DFT results

According to DFT-r2SCAN, AgGeNi₂ in Fm3̄m (on the lattice of Ni2ZnGe) has an average DOS within approximately ±0.2 eV of the Fermi level of 0.478 states/eV per atom, a mean magnitude of the group velocity on the Fermi surface of 6.751 10⁵ m/s, a G_VRH of 31.85 GPa, an aggregate Young's modulus Y (VRH) of 91.76 GPa, a second-order elastic constant C11 of 273.4 GPa and a second-order elastic constant C12 of 249.0 GPa.